Computed values

Task: estimate the DFT-r2SCAN result for wurtzite InN in P6_3mc (strained +1.5% in shear between [11-20] and [1-100]).
Answer: average nearest-neighbour interatomic distance 2.160 Å, shortest N–neighbor distance in the first coordination shell 2.160 Å and longest N–neighbour distance in the first coordination sphere 2.171 Å